Calculated properties

We ran r²SCAN on Ga3Cu2Ca3 (Cmcm) and found that its electrons per atom (filled shells, Cu 3d) is 9.7, its band centre from the Fermi level (filled shells, Cu 3d) is -3.17 eV, its electrons per atom (filled shells, Ga 4s) is 1.5, its band centre from the Fermi level (filled shells, Ga 4s) is -6.13 eV, its electrons per atom (filled shells, Ga 4p) is 2.9 and its band centre from the Fermi level (filled shells, Ga 4p) is -1.93 eV.

We ran r²SCAN on MoCo2Zn (Fm-3m) and found that its electrons per atom (filled shells, Mo 4d) is 5.6, its band centre from the Fermi level (filled shells, Mo 4d) is -3.04 eV, its electrons per atom (filled shells, Co 3d) is 7.9, its band centre from the Fermi level (filled shells, Co 3d) is -2.12 eV, its electrons per atom (filled shells, Zn 3d) is 9.9 and its band centre from the Fermi level (filled shells, Zn 3d) is -7.21 eV.

We ran r2SCAN+rVV10 on CeCaRb2Se4 (P2/m) and found that its electrons per atom (filled shells, Rb 4p) is 6.0, its band centre from the valence band top (filled shells, Rb 4p) is -10.31 eV, its electrons per atom (filled shells, Ce 5d) is 2.1, its electrons per atom (filled shells, Ce 4f) is 1.0, its band centre from the valence band top (filled shells, Ce 4f) is -0.64 eV and its electrons per atom (filled shells, Se 4p) is 4.9.

We ran r²SCAN on double perovskite ReCa3O6 and found that its electrons per atom (filled shells, Re 5d) is 4.0, its band centre from the valence band top (filled shells, Re 5d) is -6.26 eV, its electrons per atom (filled shells, O 2p) is 5.1 and its band centre from the valence band top (filled shells, O 2p) is -4.32 eV.

When Sn2CuCa (P21/m) is calculated with r²SCAN, the electrons per atom (filled shells, Cu 3d) is 9.8, the band centre from the Fermi level (filled shells, Cu 3d) is -3.50 eV, the electrons per atom (filled shells, Sn 5s) is 1.5, the band centre from the Fermi level (filled shells, Sn 5s) is -7.66 eV, the electrons per atom (filled shells, Sn 5p) is 3.3 and the band centre from the Fermi level (filled shells, Sn 5p) is -2.94 eV.

When C14H10MnN6O4 (Cc) is calculated with r2SCAN+rVV10, the electrons per atom (filled shells, N 2p) is 3.0, the band centre from the valence band top (filled shells, N 2p) is -5.88 eV, the electrons per atom (filled shells, H 1s) is 0.6 and the band centre from the valence band top (filled shells, H 1s) is -6.97 eV.

We ran r2SCAN+rVV10 on YbCs3Br6 (P42/m) and found that its electrons per atom (filled shells, Cs 5p) is 6.0, its band centre from the valence band top (filled shells, Cs 5p) is -6.50 eV, its electrons per atom (filled shells, Yb 5d) is 1.9, its electrons per atom (filled shells, Yb 4f) is 13.2, its band centre from the valence band top (filled shells, Yb 4f) is -1.53 eV and its electrons per atom (filled shells, Br 4p) is 5.5.

When GaPtRh2Sc4 (R-3m) is calculated with r²SCAN, the electrons per atom (filled shells, Sc 3d) is 1.8, the band centre from the Fermi level (filled shells, Sc 3d) is -2.55 eV, the electrons per atom (filled shells, Rh 4d) is 8.4, the band centre from the Fermi level (filled shells, Rh 4d) is -2.69 eV, the electrons per atom (filled shells, Pt 5d) is 8.9 and the band centre from the Fermi level (filled shells, Pt 5d) is -4.10 eV.

We ran r²SCAN on CaMgPd2 (P4/mmm) and found that its electrons per atom (filled shells, Pd 4d) is 9.7 and its band centre from the Fermi level (filled shells, Pd 4d) is -2.99 eV.

When IrCu5Al6 (Immm) is calculated with r²SCAN, the electrons per atom (filled shells, Ir 5d) is 8.3, the band centre from the Fermi level (filled shells, Ir 5d) is -3.83 eV, the electrons per atom (filled shells, Cu 3d) is 9.7, the band centre from the Fermi level (filled shells, Cu 3d) is -4.41 eV, the electrons per atom (filled shells, Al 3p) is 2.5 and the band centre from the Fermi level (filled shells, Al 3p) is -4.88 eV.

When La4Sb2AsN2 (C2/m) is calculated with r2SCAN+rVV10, the electrons per atom (filled shells, La 5d) is 1.8, the band centre from the Fermi level (filled shells, La 5d) is -2.32 eV, the electrons per atom (filled shells, La 4f) is 0.2, the band centre from the Fermi level (filled shells, La 4f) is -1.36 eV, the electrons per atom (filled shells, Sb 5s) is 1.6 and the band centre from the Fermi level (filled shells, Sb 5s) is -8.67 eV.

When LiWSbO6 (Pbcn) is calculated with r²SCAN, the electrons per atom (filled shells, W 5d) is 3.1, the band centre from the valence band top (filled shells, W 5d) is -3.51 eV, the electrons per atom (filled shells, Sb 5s) is 0.7, the band centre from the valence band top (filled shells, Sb 5s) is -8.20 eV, the electrons per atom (filled shells, Sb 5p) is 1.0 and the band centre from the valence band top (filled shells, Sb 5p) is -4.88 eV.

When WSrBa2O6 (Fm-3m) is calculated with r²SCAN, the electrons per atom (filled shells, Ba 5p) is 5.9, the band centre from the valence band top (filled shells, Ba 5p) is -11.26 eV, the electrons per atom (filled shells, W 5d) is 3.0, the band centre from the valence band top (filled shells, W 5d) is -3.81 eV, the electrons per atom (filled shells, O 2p) is 5.1 and the band centre from the valence band top (filled shells, O 2p) is -1.73 eV.

We ran r²SCAN on BaZnSe2O8 (R-3) and found that its electrons per atom (filled shells, Ba 5p) is 6.0, its band centre from the valence band top (filled shells, Ba 5p) is -10.25 eV, its electrons per atom (filled shells, Zn 3d) is 9.9, its band centre from the valence band top (filled shells, Zn 3d) is -3.45 eV, its electrons per atom (filled shells, Se 4p) is 1.4 and its band centre from the valence band top (filled shells, Se 4p) is -5.23 eV.

When Bi14O24S (Cm) is calculated with r²SCAN, the electrons per atom (filled shells, Bi 6s) is 1.7, the band centre from the valence band top (filled shells, Bi 6s) is -7.94 eV, the electrons per atom (filled shells, Bi 6p) is 1.4, the band centre from the valence band top (filled shells, Bi 6p) is -3.16 eV, the electrons per atom (filled shells, S 3p) is 1.2 and the band centre from the valence band top (filled shells, S 3p) is -6.34 eV.

When Pd6Sr2BAs (R-3m) is calculated with r²SCAN, the electrons per atom (filled shells, Pd 4d) is 9.4, the band centre from the Fermi level (filled shells, Pd 4d) is -3.02 eV, the electrons per atom (filled shells, B 2p) is 2.5, the band centre from the Fermi level (filled shells, B 2p) is -4.22 eV, the electrons per atom (filled shells, As 4s) is 1.6 and the band centre from the Fermi level (filled shells, As 4s) is -11.87 eV.

We ran r²SCAN on Ru3Zr3SiP2 (P-62m) and found that its electrons per atom (filled shells, Zr 4d) is 3.1, its band centre from the Fermi level (filled shells, Zr 4d) is -3.20 eV, its electrons per atom (filled shells, Ru 4d) is 7.4, its band centre from the Fermi level (filled shells, Ru 4d) is -2.90 eV, its electrons per atom (filled shells, Si 3p) is 2.8 and its band centre from the Fermi level (filled shells, Si 3p) is -4.21 eV.

When alpha-MgH2 (P42/mnm) is calculated with r²SCAN, the electrons per atom (filled shells, H 1s) is 1.7 and the band centre from the valence band top (filled shells, H 1s) is -1.80 eV.

When AgCu4Pd7 (C2/m) is calculated with r²SCAN, the electrons per atom (filled shells, Pd 4d) is 9.4, the band centre from the Fermi level (filled shells, Pd 4d) is -2.47 eV, the electrons per atom (filled shells, Cu 3d) is 9.8, the band centre from the Fermi level (filled shells, Cu 3d) is -2.02 eV, the electrons per atom (filled shells, Ag 4d) is 9.8 and the band centre from the Fermi level (filled shells, Ag 4d) is -4.45 eV.

When TiZrC (Pmmn) is calculated with r²SCAN, the electrons per atom (filled shells, Zr 4d) is 3.0, the band centre from the Fermi level (filled shells, Zr 4d) is -1.83 eV, the electrons per atom (filled shells, Ti 3d) is 2.7, the band centre from the Fermi level (filled shells, Ti 3d) is -2.29 eV, the electrons per atom (filled shells, C 2p) is 3.3 and the band centre from the Fermi level (filled shells, C 2p) is -3.35 eV.

We ran r²SCAN on Au2La2Sr (P4/mbm) and found that its electrons per atom (filled shells, La 5d) is 2.4, its band centre from the Fermi level (filled shells, La 5d) is -1.79 eV, its electrons per atom (filled shells, La 4f) is 0.1, its band centre from the Fermi level (filled shells, La 4f) is -1.86 eV, its electrons per atom (filled shells, Au 5d) is 9.6 and its band centre from the Fermi level (filled shells, Au 5d) is -4.87 eV.

We ran r²SCAN on La3NiIn5 (P-62m) and found that its electrons per atom (filled shells, La 5d) is 2.2, its band centre from the Fermi level (filled shells, La 5d) is -1.83 eV, its electrons per atom (filled shells, La 4f) is 0.1, its band centre from the Fermi level (filled shells, La 4f) is -1.32 eV, its electrons per atom (filled shells, Ni 3d) is 8.8 and its band centre from the Fermi level (filled shells, Ni 3d) is -1.71 eV.

We ran r²SCAN on Bi2YLi3S6 (C2/m) and found that its electrons per atom (filled shells, Y 4d) is 1.8, its electrons per atom (filled shells, Bi 6s) is 2.0, its band centre from the valence band top (filled shells, Bi 6s) is -9.78 eV, its electrons per atom (filled shells, Bi 6p) is 2.1, its electrons per atom (filled shells, S 3p) is 4.9 and its band centre from the valence band top (filled shells, S 3p) is -2.22 eV.

We ran r2SCAN+rVV10 on C12H17NO4 (C2/c) and found that its electrons per atom (filled shells, N 2p) is 2.4 and its band centre from the valence band top (filled shells, N 2p) is -5.72 eV.